DFT results

formula; space group; functional; maximum zone-centre vibrational frequency of the computational cell [cm-1]
YGaO₂S; No. 99; MACE-MPA-0+D3(BJ) (machine-learned potential); 649.2